First-principles data

## KTlBiF6 (space group Pc), (010) surface
r²SCAN results
surface formation energy: 0.37 J m⁻²

## HfMn2B4 (0 1 5) (space group Immm, #71)
r²SCAN results
surface formation energy: 2.72 J m⁻²

## NiZn2Al (space group Pm, #6)
r²SCAN results
magnetization M: 0.00 μ_B/atom

## Mo2O3 (space group R-3c, #167)
a learned potential results
energy difference E(lowest other structure found) − E(crystal) with both relaxed by an ML potential instead of DFT: 10 meV/atom

## Ga3O2N (space group Pnma, #62)
r²SCAN results
enthalpy of formation: -1.35 eV per atom

## ordered AlTa0.25Nb0.75O4 (space group Pm, #6)
r²SCAN results
shear modulus: 83.7 GPa
Young modulus: 220 GPa

## CsFe3V2O10 (space group R3)
r²SCAN+U results
shear modulus: 28 GPa
Young modulus: 75 GPa

## MoNiIrSi2 (space group Pm, #6)
r²SCAN results
V/N: 13.3 Å³/atom

## W2Au3P5 (space group Pmn21, #31)
r²SCAN+rVV10 results
enthalpy of formation: -0.18 eV per atom

## HfNi4As4 (space group Imm2, #44)
r²SCAN+rVV10 results
magnetization M: 0.00 μ_B/atom

## Na2FeN2 (space group Ibam, #72)
GGA-PBEsol results
V/N: 12.5 Å³/atom

## ordered In0.5Ga2.5N2 (space group Cm, #8)
r²SCAN results
V/N: 13.8 Å³/atom

## Y2MoN4 (space group Fd-3m)
r²SCAN results
calculated VBM–CBM gap: 1.08 eV

## SrMnVO5 (space group C2/c, #15)
r²SCAN+U results
calculated E_g^dir: 2.01 eV

## Sc16IrZnGa6Al8 (space group Fm-3m, #225)
GGA-PBEsol results
calculated density: 4.58 g/cc
energy above the convex hull of competing phases: 44 meV/atom
electronic density of states at the Fermi level N(E_F): 0.44 per eV per atom

## CoNi2Sn2 (space group Pnma, #62)
r²SCAN results
V/N: 14.9 Å³/atom

## Y5C3As (space group Cmcm)
r²SCAN results
V/N: 19.5 Å³/atom

## CaBi2ZrS6 (space group R-3m)
r²SCAN results
calculated density: 4.81 g/cc
energy above the convex hull of competing phases: 137 meV/atom
crystal binding energy relative to isolated atoms: 4.12 eV per atom

## MgIn2SiN4 (space group Pna21, #33)
r²SCAN results
enthalpy of formation: -0.71 eV per atom

## TaCo2As3 (space group P-6m2, #187)
r²SCAN+rVV10 results
calculated density: 9.54 g/cc
energy above the convex hull of competing phases: 358 meV/atom
crystal binding energy relative to isolated atoms: 4.62 eV per atom
electronic density of states at the Fermi level N(E_F): 0.74 per eV per atom

## VFe4Si2 (space group P42/mnm), double counting: fixed, bands: r2scan, kelvin: 600
r²SCAN+DMFT at 600 K with a fixed double counting results
magnetic-ion character at the poorer band edge in DMFT, set to 0 if gapless or if a wide band determines the gap: 0.00 %

## Na15Sn4ReO18F2 (space group P-1, #2)
r²SCAN+rVV10 results
shear modulus: 53 GPa
Young modulus: 129 GPa

## Fe3GaSb2 (space group P6/mmm), (0001) surface
r²SCAN results
electron work function: 4.66 eV

## BaZrSe3 (space group Pnma, #62)
r²SCAN results
r2SCAN-calculated ε_inf: 10.07